Calculated properties

- H-terminated Si(100)-(2×1) (one H per dimer atom), band of the C-C stretch of CH3 bonded to C (mixed with the rock of CH3 bonded to C; the higher in wavenumber of 2 such; one mode per cell) at the reacting site after the step Si-H* + Hf(NEtMe)4 → Si-NEtMe* + HfH(NEtMe)3, 1.2 nm² per periodic cell: DFT (PBEsol) (remark: not checked against measurements; the product may have lower forms) IR intensity per cell with the field normal to the surface 0.1 km/mol
- alpha-cristobalite SiO<sub>2</sub> (101) surface carrying 4.9 × 10¹⁴ single silanols/cm², band of the scissor of CH2 bonded to C and Zn (one mode per cell) at the reacting site after the step O-SiMe3* + ZnEt2 → O-ZnEt* + SiMe3Et (earlier: SiMe3(NMe2) binds at O-H and loses NMe2 as HNMe2), 1.6 nm² per periodic cell: r²SCAN+rVV10 (remark: not checked against measurements; the product may have lower forms) IR intensity per cell with the field normal to the surface 3.4 km/mol